First-principles data

r2SCAN+rVV10 predicts that Rb2SnTeSe2 (P-1) has a calculated band-gap energy of 1.79 eV.
DFT-r2SCAN gives Y2PdZn3Al4 (P-4m2) a shear modulus μ of 43.6 GPa, a Young's modulus (Y) of 113 GPa, a Poisson's coefficient ν of 0.30, a mass per unit volume of 5.35 g/cc, a bulk modulus of 91.4 GPa and an AU of 0.39.
DFT-r2SCAN predicts that Ca2AgSi3 (Fddd) has an optical reflectivity R at 450 nm of 46 %, an optical reflectivity R at 550 nm of 42 %, an optical reflectivity R at 633 nm of 39 % and an optical reflectivity R at 650 nm of 38 %.
DFT-r2SCAN predicts that LiBa3Tc2O9 (P-3m1) has a Ba 5p orbital occupancy per atom of 5.9, a mean energy of the filled barium 5p states measured from the Fermi level of -11.99 eV, a Tc 4d orbital occupancy per atom of 4.5, a mean energy of the filled technetium 4d states measured from the Fermi level of -5.14 eV, an O 2p orbital occupancy per atom of 5.0 and a mean energy of the filled oxygen 2p states measured from the Fermi level of -3.80 eV.
DFT-HSE06 predicts that CaDyCuTe3 (P2_1/m) (remark: 4f levels left out) has a calculated band-gap energy of 1.04 eV.
DFT-r2SCAN predicts that MoRu5Ga4 (P4/mmm) has a shear modulus μ of 95.5 GPa, a Young's modulus (Y) of 253 GPa, a Poisson's coefficient ν of 0.32, a mass per unit volume of 10.7 g/cc, a bulk modulus of 237 GPa and an AU of 0.67.
DFT-r2SCAN gives MgIr4Zn2Sn (P4/mmm) a real part ε1 of the complex permittivity for 633 nm light of 1.2 and an Im(ε) at 633 nm of 15.
DFT-r2SCAN gives Cu12Au3Ga (P4/mmm) an interband part of Im ε(ω) at a photon energy of 0.5 eV of 87, an interband part of Im ε(ω) at a photon energy of 0.75 eV of 28, an interband part of Im ε(ω) at a photon energy of 1 eV of 17, an interband part of Im ε(ω) at a photon energy of 1.25 eV of 9.7, an interband part of Im ε(ω) at a photon energy of 1.5 eV of 5.7 and an interband part of Im ε(ω) at a photon energy of 2 eV of 7.3.